Within r2SCAN+U+rVV10, TlYFeCl6 (space group C2, #5) is found to have a sizes of spin moments (with spin-orbit coupling, Fe) of 3.62 μB and a net spin moment (with spin-orbit coupling) of 4.00 μB per formula unit.
Within r²SCAN, V8Fe (space group I4/mmm, #139) is found to have a mean Bader basin volume (V) of 12.6 Å³ and a mean Bader basin volume (Fe) of 15.3 Å³.
Within r²SCAN, Ca2HoTaO6 (space group P21/c, #14) is found to have a mean Bader charge (Ca) of 1.60 e, a mean Bader charge (Ho) of 2.17 e, a mean Bader charge (Ta) of 3.01 e and a mean Bader charge (O) of -1.40 e.
C16H17IO3 (space group P-1, #2) was studied in r2SCAN+rVV10, where its field gradient Vzz (I) equals 103 ×10²¹ V/m², its field gradient's asymmetry (I) equals 0.09, its quadrupole coupling size (I) equals 1720 MHz and its highest NQR line (I) equals 515 MHz.
Sr2Zn2Sb3 (space group C2/m) was studied in r2SCAN+rVV10, where its bulk modulus equals 45 GPa.
C15H13N3O2S (space group P-1) was studied in r2SCAN+rVV10, where its electrons per atom (filled shells, N 2p) equals 3.4, its band centre from the valence band top (filled shells, N 2p) equals -5.16 eV, its electrons per atom (filled shells, S 3p) equals 1.6 and its band centre from the valence band top (filled shells, S 3p) equals -7.87 eV.
Within r2SCAN+rVV10, Ba3P4 (space group Fdd2, #43) is found to have a mean Bader charge (Ba) of 1.32 e and a mean Bader charge (P) of -0.99 e.
Within HSE, Na3CrNp2S6 (space group C2/m, #12) is found to have a computed least direct gap of 1.17 eV.
Y6Te5S (space group C2/m) was studied in r2SCAN+rVV10, where its energy of formation equals -1.69 eV per atom.
Li4ZrF8 (space group Pnma, #62) was studied in r2SCAN shifted to the HSE06 gap, where its refractive index at long wavelengths equals 1.48, its electronic permittivity equals 2.19, its refractive index at 589 nm equals 1.49, its birefringence at long wavelengths equals 0.004, its birefringence at 589 nm equals 0.005 and its Abbe number equals 91.
LaRu2Ga2C (space group P4/mmm, #123) was studied in r²SCAN, where its volume equals 16.1 Å³ per atom.
Within r²SCAN, La6IrAg2 (space group P21/c, #14) is found to have an energy of formation of -0.32 eV per atom.
SrCaMgSbAs (space group Cmc21, #36) was studied in r2SCAN+rVV10, where its bulk modulus equals 42 GPa.
NbCoNi2 (space group P4/mmm, #123) was studied in r²SCAN, where its mean Bader basin volume (Nb) equals 12.1 Å³, its mean Bader basin volume (Co) equals 11.8 Å³ and its mean Bader basin volume (Ni) equals 11.8 Å³.
TaWMn4 (space group F-43m) was studied in r²SCAN, where its volume equals 13.2 Å³ per atom.
Within r²SCAN, Ca6PdPt5 (space group Cmmm, #65) is found to have a permittivity at 633 nm (ε1) of -16 and a permittivity at 633 nm (ε2) of 13.
Within r2SCAN+rVV10, C12H15Cl2NO4 (space group P-1, #2) is found to have a volume of 9.3 Å³ per atom.
Within r2SCAN+rVV10 shifted to the HSE06 gap, Tl3Sm3NpS8 (space group R-3m, #166) is found to have a refractive index at long wavelengths of 2.46, an electronic permittivity of 6.03, a refractive index at 589 nm of 2.63, a birefringence at long wavelengths of 0.023, a birefringence at 589 nm of 0.049 and an onset of direct absorption at 1 per μm of 2.41 eV.
Within r²SCAN, Na6OCl4 (space group R-3c, #167) is found to have a field gradient Vzz (Na) of -2.06 ×10²¹ V/m², a field gradient's asymmetry (Na) of 0.39, a quadrupole coupling size (Na) of 5.18 MHz, a highest NQR line (Na) of 2.66 MHz, a field gradient Vzz (O) of -1.77 ×10²¹ V/m² and a field gradient's asymmetry (O) of 0.00.
Within r²SCAN, Hf3Zn2Al4 (space group C2/m, #12) is found to have a nearest neighbours (Zn–Al) of 2.48 Å and a nearest neighbours (Hf–Al) of 2.93 Å.
SrYGa3 (space group Cmcm, #63) was studied in r²SCAN, where its volume equals 24.7 Å³ per atom.
Cr2BrCl3 (space group Pm) was studied in r2SCAN+U+rVV10, where its hole mass (at 9° from the normal to the bc plane) equals 2.0 m_e, its hole mass (at 9° from c) equals 6.2 m_e and its hole mass (along b) equals 6.4 m_e.
Within r²SCAN, BaPr2CoS5 (space group I4/mcm, #140) is found to have an elastic constant (C11) of 107 GPa, an elastic constant (C12) of 47.7 GPa, an elastic constant (C13) of 41.2 GPa, an elastic constant (C33) of 117 GPa, an elastic constant (C44) of 37.2 GPa and an elastic constant (C66) of 42.2 GPa.
Ba2CaAl2P4 (space group C2/m) was studied in r2SCAN+rVV10 shifted to the HSE06 gap, where its refractive index at 589 nm (along b) equals 3.11, its refractive index at 589 nm (at 30° from a) equals 3.26 and its refractive index at 589 nm (at 50° from c) equals 3.41.